Computed values

Crystal & Symmetry & Theory & m_e* [m₀] \\
\hline
BiIr₂SbTi₂ & Pm & r²SCAN & 0.82 \\